Relaxed structures from a DFT study of Cr at the Σ5 (001) twist grain boundary in fcc Rh

They can include metastable forms and reference structures, such as a clean host or a free molecule. Learned potentials proposed many of the starting structures, and made any amorphous part.

A periodic cell (CrRh149, net moment 0.3 μB), relaxed in r2SCAN with the first 20 atoms held:
150
Lattice="6.0093 6.0093 0 -6.0093 6.0093 0 -1.7949 2.9904 29.013" pbc="T T T"
Rh 1.199 3.612 0.053
Rh 1.199 9.621 0.053
Rh -1.803 6.61 1.849
Rh 4.206 6.611 1.849
Rh 0.623 1.818 2.097
Rh -0.586 4.186 2.097
Rh -4.228 5.393 2.096
Rh 1.781 5.392 2.096
Rh 0.623 7.827 2.097
Rh -3.02 9.035 2.098
Rh 2.989 9.035 2.098
Rh -0.586 10.195 2.097
Rh -1.814 4.178 28.816
Rh -4.18 5.386 28.814
Rh -3.021 7.82 28.818
Rh 2.988 7.82 28.818
Rh -5.389 9.029 28.817
Rh 0.62 9.029 28.817
Rh -1.814 10.187 28.816
Rh -4.18 11.394 28.814
Rh -1.209 2.391 3.915
Rh -2.403 4.821 3.917
Rh 3.606 4.822 3.917
Rh -0.015 6.012 3.916
Rh -3.597 7.207 3.917
Rh 2.411 7.207 3.917
Rh -1.208 8.401 3.915
Rh -0.015 12.022 3.917
Rh 1.201 3.606 3.956
Rh 1.201 9.617 3.955
Rh 0.595 1.796 5.83
Rh -0.613 4.209 5.83
Rh -4.208 5.417 5.834
Rh 1.8 5.417 5.835
Rh -1.807 6.61 5.829
Rh 4.201 6.61 5.83
Rh 0.594 7.806 5.829
Rh -3.002 9.013 5.829
Rh 3.006 9.012 5.829
Rh -0.613 10.219 5.829
Rh -1.204 2.404 7.729
Rh 1.189 3.607 7.735
Rh -2.417 4.803 7.73
Rh -0.008 6.011 7.731
Rh -3.606 7.218 7.732
Rh 2.4 7.219 7.734
Rh -1.203 8.415 7.727
Rh 1.188 9.619 7.735
Rh -2.418 10.814 7.731
Rh -0.008 12.02 7.731
Rh -0.61 4.218 9.631
Rh -4.218 5.412 9.633
Rh 1.792 5.409 9.634
Rh -1.815 6.606 9.628
Rh 4.194 6.605 9.628
Rh -5.409 7.813 9.633
Rh 0.598 7.812 9.633
Rh -3.021 9.018 9.636
Rh 2.986 9.021 9.632
Rh -0.611 10.224 9.634
Rh -1.215 2.407 11.5
Rh -2.424 4.815 11.545
Rh 0.002 6.013 11.548
Rh -3.62 7.197 11.546
Rh 2.388 7.202 11.541
Rh -1.213 8.414 11.512
Rh -0.003 12.018 11.541
Rh 1.198 3.619 11.55
Rh 1.192 9.631 11.551
Rh -2.433 10.817 11.552
Rh -0.632 4.195 13.362
Rh -1.793 6.629 13.361
Rh 4.21 6.634 13.355
Rh -5.446 7.836 13.357
Rh 0.569 7.841 13.371
Rh -3.025 9 13.417
Rh 3.013 8.992 13.362
Rh -0.642 10.208 13.367
Rh -4.219 5.412 13.599
Rh 1.803 5.397 13.62
Rh -1.164 2.417 15.415
Rh -1.216 8.422 15.419
Rh -4.752 7.197 15.634
Rh 1.256 7.176 15.643
Cr -3.609 9.633 15.646
Rh -2.41 11.96 15.643
Rh 0.049 4.818 15.65
Rh -2.409 5.986 15.653
Rh 2.397 9.623 15.657
Rh 0.026 10.816 15.659
Rh -1.777 4.184 17.464
Rh -4.194 5.405 17.506
Rh 1.829 5.383 17.5
Rh -0.585 6.613 17.466
Rh -2.977 7.823 17.454
Rh 3.039 7.8 17.465
Rh -5.389 9.007 17.455
Rh 0.602 8.997 17.469
Rh -1.792 10.184 17.46
Rh -0.584 12.626 17.459
Rh -1.194 2.388 19.389
Rh 0.009 4.795 19.377
Rh -2.375 5.993 19.386
Rh -4.791 7.212 19.381
Rh 1.211 7.216 19.388
Rh -1.187 8.403 19.382
Rh -3.587 9.596 19.38
Rh 2.422 9.596 19.379
Rh 0.019 10.813 19.391
Rh -2.378 12.01 19.377
Rh -1.794 4.199 21.28
Rh -4.194 5.399 21.282
Rh 1.818 5.399 21.28
Rh -0.581 6.6 21.285
Rh -2.991 7.797 21.278
Rh 3.021 7.797 21.28
Rh -5.396 9.01 21.277
Rh 0.615 9.008 21.28
Rh -1.793 10.207 21.277
Rh -0.581 12.611 21.286
Rh 0.017 4.8 23.183
Rh -2.393 5.995 23.183
Rh -4.797 7.209 23.184
Rh 1.215 7.208 23.183
Rh -7.205 8.406 23.179
Rh -1.196 8.403 23.178
Rh -3.594 9.606 23.18
Rh 2.415 9.605 23.182
Rh 0.016 10.806 23.184
Rh -2.39 12.005 23.184
Rh -1.785 4.201 25.083
Rh -4.2 5.408 25.083
Rh -0.593 6.602 25.082
Rh -2.994 7.796 25.08
Rh 3.017 7.797 25.082
Rh -5.407 9.004 25.082
Rh 0.603 9.002 25.083
Rh -1.785 10.208 25.082
Rh -4.199 11.418 25.082
Rh -0.593 12.612 25.082
Rh 0.004 4.814 26.998
Rh -2.385 6.006 26.996
Rh -4.814 7.2 26.997
Rh 1.197 7.2 26.997
Rh -7.201 8.393 26.998
Rh -1.192 8.392 26.998
Rh -3.599 9.607 26.958
Rh 2.411 9.607 26.96
Rh 0.003 10.822 26.997
Rh -2.384 12.015 26.997

A periodic cell (CrRh149, net moment 0.2 μB), relaxed in r2SCAN with the first 20 atoms held:
150
Lattice="6.0093 6.0093 0 -6.0093 6.0093 0 -1.7949 2.9904 29.013" pbc="T T T"
Rh 1.199 3.612 0.053
Rh 1.199 9.621 0.053
Rh -1.803 6.61 1.849
Rh 4.206 6.611 1.849
Rh 0.623 1.818 2.097
Rh -0.586 4.186 2.097
Rh -4.228 5.393 2.096
Rh 1.781 5.392 2.096
Rh 0.623 7.827 2.097
Rh -3.02 9.035 2.098
Rh 2.989 9.035 2.098
Rh -0.586 10.195 2.097
Rh -1.814 4.178 28.816
Rh -4.18 5.386 28.814
Rh -3.021 7.82 28.818
Rh 2.988 7.82 28.818
Rh -5.389 9.029 28.817
Rh 0.62 9.029 28.817
Rh -1.814 10.187 28.816
Rh -4.18 11.394 28.814
Rh -1.207 2.39 3.914
Rh -2.401 4.821 3.917
Rh 3.608 4.821 3.917
Rh -0.013 6.011 3.917
Rh -3.596 7.205 3.917
Rh 2.413 7.206 3.917
Rh -1.207 8.4 3.914
Rh -0.013 12.021 3.917
Rh 1.203 3.606 3.955
Rh 1.202 9.615 3.955
Rh 0.599 1.794 5.829
Rh -0.61 4.207 5.829
Rh -4.205 5.414 5.834
Rh 1.804 5.414 5.834
Rh -1.804 6.608 5.83
Rh 4.205 6.608 5.83
Rh 0.598 7.803 5.829
Rh -2.998 9.01 5.829
Rh 3.01 9.01 5.829
Rh -0.61 10.217 5.829
Rh -1.198 2.401 7.728
Rh 1.194 3.604 7.734
Rh -2.413 4.8 7.73
Rh -0.003 6.007 7.73
Rh -3.601 7.215 7.731
Rh 2.407 7.215 7.732
Rh -1.198 8.411 7.728
Rh 1.194 9.614 7.734
Rh -2.412 10.81 7.73
Rh -0.002 12.017 7.731
Rh -0.603 4.212 9.633
Rh -4.21 5.408 9.632
Rh 1.799 5.406 9.633
Rh -1.808 6.601 9.627
Rh 4.201 6.6 9.628
Rh -5.404 7.808 9.633
Rh 0.605 7.808 9.633
Rh -3.015 9.015 9.634
Rh 2.994 9.014 9.633
Rh -0.602 10.221 9.633
Rh -1.206 2.399 11.508
Rh 1.201 3.616 11.55
Rh -2.416 4.809 11.543
Rh 0.009 6.004 11.546
Rh -3.614 7.193 11.544
Rh 2.397 7.194 11.544
Rh -1.207 8.409 11.508
Rh 1.202 9.624 11.547
Rh -2.418 10.817 11.546
Rh 0.008 12.014 11.547
Rh -0.627 4.189 13.368
Rh -1.786 6.623 13.363
Rh 4.223 6.623 13.364
Rh -5.429 7.829 13.367
Rh 0.581 7.832 13.366
Rh -2.998 8.983 13.363
Rh 3.016 8.989 13.36
Rh -0.629 10.197 13.367
Rh -4.208 5.396 13.596
Rh 1.802 5.402 13.61
Rh -1.194 2.403 15.426
Rh -1.198 8.402 15.412
Rh 0.029 4.814 15.666
Rh -2.415 5.982 15.657
Rh -4.783 7.203 15.665
Rh 1.237 7.189 15.654
Rh -3.625 9.625 15.671
Rh 2.384 9.633 15.655
Rh 0.018 10.838 15.658
Rh -2.412 11.991 15.66
Cr -5.417 9.017 17.441
Rh -1.772 4.178 17.465
Rh -4.211 5.418 17.509
Rh 1.804 5.384 17.513
Rh -0.588 6.608 17.471
Rh -3.003 7.818 17.473
Rh 3.036 7.82 17.471
Rh 0.594 9.006 17.472
Rh -1.802 10.188 17.473
Rh -0.586 12.656 17.467
Rh -1.179 2.406 19.372
Rh 0.005 4.788 19.372
Rh -2.386 6.004 19.381
Rh -4.805 7.227 19.377
Rh 1.211 7.213 19.385
Rh -1.195 8.406 19.387
Rh -3.608 9.597 19.375
Rh 2.417 9.606 19.38
Rh -0.005 10.815 19.384
Rh -2.387 12.018 19.382
Rh -1.798 4.2 21.278
Rh -4.194 5.397 21.289
Rh 1.808 5.401 21.281
Rh -0.593 6.612 21.29
Rh -2.999 7.802 21.278
Rh 3.005 7.797 21.285
Rh -5.402 9.013 21.278
Rh 0.608 9.014 21.28
Rh -1.792 10.217 21.287
Rh -0.586 12.618 21.282
Rh 0.013 4.802 23.182
Rh -2.396 5.998 23.185
Rh -4.802 7.212 23.182
Rh 1.21 7.213 23.184
Rh -7.211 8.408 23.177
Rh -1.2 8.405 23.18
Rh -3.598 9.609 23.179
Rh 2.409 9.611 23.181
Rh 0.01 10.81 23.185
Rh -2.396 12.008 23.185
Rh -1.788 4.202 25.083
Rh -4.205 5.411 25.082
Rh -0.594 6.604 25.08
Rh -2.997 7.798 25.081
Rh 3.013 7.801 25.081
Rh -5.411 9.005 25.083
Rh 0.599 9.005 25.085
Rh -1.788 10.209 25.083
Rh -4.202 11.419 25.083
Rh -0.597 12.614 25.081
Rh 0.003 4.815 26.997
Rh -2.386 6.007 26.998
Rh -4.816 7.2 26.997
Rh 1.195 7.201 26.997
Rh -7.203 8.394 26.997
Rh -1.193 8.392 26.999
Rh -3.6 9.607 26.959
Rh 2.408 9.609 26.959
Rh 0.001 10.823 26.998
Rh -2.386 12.016 26.999

A periodic cell (CrRh149, net moment 0.3 μB), relaxed in r2SCAN with the first 20 atoms held:
150
Lattice="6.0093 6.0093 0 -6.0093 6.0093 0 -1.7949 2.9904 29.013" pbc="T T T"
Rh 1.199 3.612 0.053
Rh 1.199 9.621 0.053
Rh -1.803 6.61 1.849
Rh 4.206 6.611 1.849
Rh 0.623 1.818 2.097
Rh -0.586 4.186 2.097
Rh -4.228 5.393 2.096
Rh 1.781 5.392 2.096
Rh 0.623 7.827 2.097
Rh -3.02 9.035 2.098
Rh 2.989 9.035 2.098
Rh -0.586 10.195 2.097
Rh -1.814 4.178 28.816
Rh -4.18 5.386 28.814
Rh -3.021 7.82 28.818
Rh 2.988 7.82 28.818
Rh -5.389 9.029 28.817
Rh 0.62 9.029 28.817
Rh -1.814 10.187 28.816
Rh -4.18 11.394 28.814
Rh -1.205 2.392 3.915
Rh -2.401 4.821 3.918
Rh 3.61 4.823 3.917
Rh -0.012 6.012 3.917
Rh -3.594 7.208 3.915
Rh 2.415 7.207 3.917
Rh -1.205 8.399 3.915
Rh -0.012 12.024 3.918
Rh 1.206 3.608 3.956
Rh 1.204 9.616 3.955
Rh 0.602 1.799 5.83
Rh -0.607 4.21 5.829
Rh -4.205 5.418 5.833
Rh 1.808 5.417 5.837
Rh -1.801 6.61 5.83
Rh 4.208 6.612 5.832
Rh 0.601 7.806 5.831
Rh -2.993 9.013 5.829
Rh 3.013 9.014 5.831
Rh -0.607 10.22 5.828
Rh -1.196 2.404 7.73
Rh 1.194 3.601 7.729
Rh -2.402 4.813 7.724
Rh 0.006 6.013 7.734
Rh -3.597 7.22 7.731
Rh 2.411 7.219 7.734
Rh -1.2 8.421 7.722
Rh 1.199 9.616 7.737
Rh -2.409 10.816 7.733
Rh 0.009 12.016 7.726
Rh -0.595 4.217 9.633
Rh -4.206 5.41 9.629
Rh 1.813 5.426 9.644
Rh -1.797 6.603 9.626
Rh 4.194 6.612 9.636
Rh -5.398 7.817 9.631
Rh 0.627 7.81 9.639
Rh -3.005 9.022 9.634
Rh 2.995 9.008 9.64
Rh -0.6 10.228 9.633
Rh -1.22 2.399 11.5
Rh 1.218 3.633 11.544
Rh -2.42 4.806 11.539
Rh 0.043 6.021 11.545
Rh -3.605 7.199 11.541
Rh -1.186 8.404 11.504
Rh 1.216 9.612 11.54
Rh -2.42 10.845 11.546
Rh 0.005 12.028 11.542
Cr 2.416 7.196 11.57
Rh 4.219 6.635 13.349
Rh 0.601 7.833 13.346
Rh 3.023 8.991 13.341
Rh -0.619 4.194 13.354
Rh -1.775 6.624 13.358
Rh -5.422 7.844 13.357
Rh -2.977 8.992 13.357
Rh -0.618 10.2 13.357
Rh -4.209 5.406 13.599
Rh 1.809 5.413 13.585
Rh -1.205 2.394 15.401
Rh -1.21 8.403 15.415
Rh -2.419 5.971 15.647
Rh -4.785 7.181 15.645
Rh 1.222 7.181 15.643
Rh 2.374 9.612 15.648
Rh -2.419 11.982 15.646
Rh 0.015 4.816 15.652
Rh -3.63 9.616 15.651
Rh 0.015 10.826 15.653
Rh -1.802 4.179 17.465
Rh -4.207 5.395 17.505
Rh 1.802 5.396 17.505
Rh -0.604 6.611 17.465
Rh -2.993 7.803 17.468
Rh 3.018 7.802 17.465
Rh -5.422 8.997 17.468
Rh 0.588 8.995 17.469
Rh -1.801 10.19 17.468
Rh -0.604 12.621 17.465
Rh -1.201 2.391 19.383
Rh -0.009 4.794 19.381
Rh -2.396 6.001 19.381
Rh -4.808 7.206 19.383
Rh 1.201 7.205 19.383
Rh -1.199 8.401 19.384
Rh -3.603 9.595 19.382
Rh 2.407 9.595 19.381
Rh -0.008 10.804 19.381
Rh -2.395 12.009 19.381
Rh -1.806 4.196 21.28
Rh -4.205 5.398 21.283
Rh 1.804 5.398 21.283
Rh -0.593 6.6 21.285
Rh -3.003 7.795 21.28
Rh 3.006 7.795 21.28
Rh -5.408 9.008 21.28
Rh 0.602 9.009 21.28
Rh -1.807 10.205 21.28
Rh -0.594 12.608 21.286
Rh 0.008 4.797 23.184
Rh -2.4 5.994 23.184
Rh -4.806 7.207 23.184
Rh 1.203 7.208 23.184
Rh -7.215 8.403 23.18
Rh -1.206 8.403 23.18
Rh -3.604 9.604 23.181
Rh 2.405 9.604 23.181
Rh 0.007 10.806 23.184
Rh -2.401 12.003 23.184
Rh -1.791 4.199 25.083
Rh -4.206 5.407 25.083
Rh -0.599 6.601 25.081
Rh -3 7.796 25.082
Rh 3.009 7.796 25.082
Rh -5.413 9.002 25.083
Rh 0.596 9.002 25.083
Rh -1.791 10.208 25.083
Rh -4.206 11.416 25.083
Rh -0.6 12.611 25.081
Rh 0 4.813 26.997
Rh -2.388 6.005 26.996
Rh -4.817 7.199 26.997
Rh 1.192 7.199 26.997
Rh -7.204 8.392 26.998
Rh -1.195 8.392 26.998
Rh -3.602 9.606 26.959
Rh 2.408 9.607 26.959
Rh 0 10.822 26.998
Rh -2.388 12.015 26.996

A periodic cell (CrRh149, net moment 0.1 μB), relaxed in r2SCAN with the first 20 atoms held:
150
Lattice="6.0093 6.0093 0 -6.0093 6.0093 0 -1.7949 2.9904 29.013" pbc="T T T"
Rh 1.199 3.612 0.053
Rh 1.199 9.621 0.053
Rh -1.803 6.61 1.849
Rh 4.206 6.611 1.849
Rh 0.623 1.818 2.097
Rh -0.586 4.186 2.097
Rh -4.228 5.393 2.096
Rh 1.781 5.392 2.096
Rh 0.623 7.827 2.097
Rh -3.02 9.035 2.098
Rh 2.989 9.035 2.098
Rh -0.586 10.195 2.097
Rh -1.814 4.178 28.816
Rh -4.18 5.386 28.814
Rh -3.021 7.82 28.818
Rh 2.988 7.82 28.818
Rh -5.389 9.029 28.817
Rh 0.62 9.029 28.817
Rh -1.814 10.187 28.816
Rh -4.18 11.394 28.814
Rh -1.206 2.391 3.915
Rh -2.4 4.822 3.917
Rh 3.609 4.822 3.917
Rh -0.013 6.012 3.917
Rh -3.595 7.207 3.917
Rh 2.414 7.206 3.917
Rh -1.206 8.401 3.914
Rh -0.013 12.021 3.917
Rh 1.203 3.606 3.955
Rh 1.203 9.616 3.955
Rh 0.6 1.795 5.829
Rh -0.608 4.209 5.829
Rh -4.204 5.416 5.834
Rh 1.805 5.416 5.834
Rh -1.803 6.61 5.83
Rh 4.207 6.61 5.83
Rh 0.6 7.805 5.829
Rh -2.997 9.012 5.829
Rh 3.012 9.012 5.829
Rh -0.608 10.218 5.829
Rh -1.196 2.404 7.727
Rh 1.195 3.607 7.734
Rh -2.41 4.803 7.73
Rh 0 6.01 7.731
Rh -3.599 7.217 7.731
Rh 2.41 7.217 7.731
Rh -1.196 8.413 7.727
Rh 1.195 9.616 7.734
Rh -2.41 10.812 7.73
Rh 0 12.019 7.731
Rh -0.601 4.214 9.633
Rh -4.207 5.41 9.632
Rh 1.802 5.41 9.632
Rh -1.805 6.604 9.627
Rh 4.205 6.605 9.628
Rh -5.401 7.811 9.633
Rh 0.608 7.812 9.633
Rh -3.012 9.016 9.633
Rh 2.997 9.018 9.633
Rh -0.6 10.225 9.633
Rh -1.203 2.404 11.508
Rh 1.207 3.62 11.546
Rh -2.415 4.812 11.546
Rh 0.013 6.007 11.544
Rh -3.608 7.197 11.546
Rh 2.399 7.198 11.543
Rh -1.203 8.414 11.507
Rh 1.204 9.63 11.549
Rh -2.415 10.824 11.544
Rh 0.013 12.019 11.546
Rh -0.619 4.192 13.361
Rh -1.781 6.627 13.367
Rh 4.222 6.629 13.361
Rh -5.424 7.838 13.367
Rh 0.583 7.833 13.361
Rh -2.987 8.997 13.359
Rh 3.021 8.992 13.364
Rh -0.625 10.203 13.367
Rh -4.206 5.408 13.603
Rh 1.803 5.408 13.612
Rh -1.197 2.396 15.414
Rh -1.197 8.405 15.415
Rh 0.023 4.823 15.67
Rh -2.416 5.985 15.659
Rh -4.787 7.184 15.656
Rh 1.232 7.185 15.664
Rh -3.627 9.624 15.667
Rh 2.392 9.624 15.659
Rh 0.023 10.823 15.661
Rh -2.415 11.985 15.668
Rh -1.787 4.193 17.475
Rh -4.201 5.399 17.515
Cr 1.808 5.399 17.492
Rh -0.578 6.608 17.469
Rh -2.997 7.816 17.474
Rh 3.016 7.786 17.47
Rh -5.41 9.022 17.471
Rh 0.604 8.992 17.475
Rh -1.816 10.2 17.469
Rh -0.607 12.615 17.474
Rh -1.196 2.395 19.387
Rh 0.012 4.804 19.369
Rh -2.387 6.006 19.386
Rh -4.807 7.213 19.388
Rh 1.211 7.193 19.37
Rh -1.196 8.404 19.387
Rh -3.605 9.615 19.368
Rh 2.413 9.595 19.386
Rh -0.008 10.804 19.386
Rh -2.408 12.006 19.368
Rh -1.81 4.194 21.286
Rh -4.202 5.401 21.284
Rh 1.808 5.401 21.282
Rh -0.587 6.601 21.282
Rh -2.994 7.792 21.287
Rh 3.008 7.794 21.278
Rh -5.403 9.014 21.278
Rh 0.6 9.017 21.286
Rh -1.807 10.209 21.278
Rh -0.584 12.616 21.291
Rh 0.01 4.8 23.182
Rh -2.398 5.998 23.184
Rh -4.805 7.209 23.184
Rh 1.206 7.209 23.183
Rh -7.213 8.405 23.181
Rh -1.203 8.405 23.181
Rh -3.602 9.606 23.18
Rh 2.41 9.607 23.181
Rh 0.01 10.807 23.184
Rh -2.398 12.004 23.183
Rh -1.789 4.202 25.083
Rh -4.204 5.408 25.085
Rh -0.598 6.604 25.081
Rh -3.001 7.798 25.081
Rh 3.012 7.797 25.082
Rh -5.413 9.004 25.084
Rh 0.6 9.003 25.082
Rh -1.789 10.208 25.083
Rh -4.204 11.418 25.083
Rh -0.598 12.61 25.08
Rh 0 4.814 26.998
Rh -2.388 6.007 26.996
Rh -4.817 7.199 26.998
Rh 1.194 7.2 26.997
Rh -7.203 8.392 27
Rh -1.194 8.392 27
Rh -3.602 9.607 26.959
Rh 2.409 9.607 26.96
Rh 0.002 10.822 26.998
Rh -2.387 12.014 26.996

A slab (CrRh149, net moment 1 μB), relaxed in r2SCAN with the first 20 atoms held:
150
Lattice="6.0093 6.0093 0 -6.0093 6.0093 0 0 0 39.71" pbc="T T F"
Rh 0.605 3.029 19.661
Rh -1.831 4.188 19.656
Rh 4.178 4.187 19.656
Rh -4.195 5.39 19.652
Rh 1.814 5.39 19.652
Rh -3.036 7.826 19.664
Rh 2.973 7.825 19.664
Rh 0.605 9.038 19.661
Rh -0.605 6.606 19.913
Rh 5.404 6.606 19.913
Rh -3.582 3.59 21.702
Rh 2.427 3.589 21.702
Rh -1.147 4.804 21.945
Rh -2.357 7.175 21.948
Rh 3.652 7.175 21.948
Rh -1.147 10.813 21.945
Rh 0.012 2.368 21.956
Rh -4.791 6.016 21.954
Rh 1.218 6.016 21.954
Rh 0.012 8.377 21.956
Rh 1.19 1.202 6.488
Rh -1.213 2.404 6.488
Rh 2.393 3.606 6.488
Rh -0.011 4.808 6.488
Rh -2.414 6.009 6.488
Rh 3.595 6.009 6.488
Rh 1.19 7.211 6.488
Rh -1.213 8.413 6.488
Rh 2.393 9.615 6.488
Rh -0.011 10.817 6.488
Rh 0.59 3.004 8.309
Rh -1.814 4.207 8.309
Rh 4.195 4.207 8.309
Rh -4.218 5.408 8.309
Rh 1.792 5.408 8.309
Rh -0.612 6.61 8.309
Rh 5.397 6.61 8.309
Rh -3.015 7.812 8.309
Rh 2.994 7.812 8.309
Rh 0.59 9.014 8.309
Rh 1.19 1.2 10.216
Rh -1.212 2.404 10.216
Rh 2.393 3.605 10.214
Rh -0.012 4.807 10.216
Rh -2.414 6.01 10.216
Rh 3.595 6.01 10.216
Rh 1.19 7.21 10.216
Rh -1.212 8.413 10.216
Rh 2.393 9.615 10.214
Rh -0.012 10.816 10.216
Rh 0.589 3.004 12.124
Rh -1.813 4.206 12.124
Rh 4.196 4.206 12.124
Rh -4.217 5.409 12.124
Rh 1.792 5.409 12.124
Rh -0.612 6.61 12.129
Rh 5.398 6.61 12.129
Rh -3.015 7.811 12.124
Rh 2.994 7.811 12.124
Rh 0.589 9.014 12.124
Rh 1.191 1.208 14.023
Rh -1.218 2.403 14.024
Rh 2.393 3.605 14.02
Rh -0.005 4.808 14.024
Rh -2.415 6.002 14.024
Rh 3.595 6.002 14.023
Rh 1.191 7.217 14.023
Rh -1.218 8.412 14.024
Rh 2.393 9.615 14.02
Rh -0.005 10.817 14.024
Rh 0.582 3.002 15.922
Rh -1.805 4.207 15.921
Rh 4.204 4.208 15.921
Rh -4.219 5.416 15.923
Rh 1.791 5.416 15.923
Rh -0.612 6.611 15.921
Rh 5.398 6.61 15.921
Rh -3.013 7.804 15.923
Rh 2.996 7.804 15.923
Rh 0.582 9.011 15.922
Rh 1.179 1.198 17.841
Rh -1.208 2.391 17.84
Rh 2.392 3.603 17.8
Rh -0.015 4.819 17.837
Rh -2.4 6.013 17.839
Rh 3.609 6.013 17.839
Rh 1.179 7.207 17.841
Rh -1.208 8.401 17.84
Rh 2.392 9.613 17.8
Rh -0.014 10.829 17.837
Rh -0.57 0.582 23.809
Rh -1.783 2.992 23.773
Rh 0.645 4.186 23.772
Rh -2.977 5.379 23.771
Rh 3.033 5.382 23.771
Rh -0.57 6.591 23.81
Rh -4.171 7.806 23.775
Rh 1.838 7.809 23.774
Rh -1.785 9.001 23.771
Rh 0.642 10.195 23.773
Rh 0.034 2.394 25.687
Rh -3.574 3.589 25.685
Rh 2.436 3.589 25.685
Rh -1.173 4.783 25.687
Rh -4.769 5.987 25.686
Rh 1.241 5.99 25.687
Rh -2.38 7.196 25.688
Rh 3.631 7.199 25.687
Rh 0.032 8.404 25.687
Rh -1.175 10.793 25.686
Rh -0.569 0.584 27.586
Rh -1.776 2.975 27.576
Rh 0.632 4.199 27.585
Rh -2.965 5.392 27.585
Rh 3.048 5.387 27.576
Rh -0.57 6.593 27.586
Rh -4.188 7.799 27.576
Rh 1.825 7.794 27.585
Rh -1.771 8.988 27.585
Rh 0.637 10.211 27.576
Rh 0.035 2.389 29.491
Rh -3.574 3.588 29.487
Rh 2.435 3.589 29.487
Rh -1.165 4.806 29.503
Rh -4.773 5.989 29.491
Rh 1.219 5.998 29.503
Rh -2.358 7.189 29.503
Rh 3.634 7.198 29.491
Rh 0.026 8.381 29.502
Rh -1.174 10.797 29.491
Rh -0.57 0.584 31.395
Rh -1.76 3.001 31.393
Rh 0.627 4.205 31.386
Rh -2.959 5.396 31.388
Rh 3.023 5.403 31.393
Cr -0.57 6.593 31.439
Rh -4.163 7.783 31.393
Rh 1.819 7.791 31.388
Rh -1.767 8.982 31.387
Rh 0.62 10.186 31.392
Rh 0.044 2.387 33.209
Rh -3.575 3.589 33.21
Rh 2.435 3.589 33.209
Rh -1.159 4.816 33.202
Rh -4.777 5.979 33.209
Rh 1.206 6.004 33.202
Rh -2.346 7.183 33.202
Rh 3.638 7.207 33.209
Rh 0.019 8.371 33.202
Rh -1.184 10.8 33.209
